Crystal	Symmetry	Case	Method	Remark	Surface energy γ [J/m2]
YScSiO5	C2/c	(110) surface	r²SCAN	-	1.18
neodymium gallium selenide (Nd2GaSe)	Cmcm, No. 63	(010) facet	r2SCAN+rVV10	-	0.71
sodium zinc indium telluride (NaZn2InTe4)	I-4, No. 82	(103) facet	r²SCAN	-	0.31
scandium magnesium nitride (Sc6Mg2N)	Fm-3m, No. 225	(111) facet	r²SCAN	-	1.28
YPt2Zn4 intermetallic	P4_2/mnm, No. 136	(301) facet	r²SCAN	-	1.30
RuBe4 intermetallic	I4/m, No. 87	(211) facet	r²SCAN	-	2.18
scandium nitride (Sc8N5)	R-3m, No. 166	(0001) facet	r²SCAN	-	1.93
scandium ruthenium germanide (ScRuGe)	P-62m, No. 189	(11-21) facet	r²SCAN	-	1.80
Sr2Ag5Cd5 intermetallic	Pmmm, No. 47	(120) facet	r²SCAN	-	0.75
NaNi2IO6	R-3, No. 148	(0001) facet	r2SCAN+U	may be polar	0.89
trirutile Cr2WO6	-	(211) facet	r2SCAN+U	-	1.53
Mn4RuGa5	P4/m	(210) surface	r²SCAN	-	1.49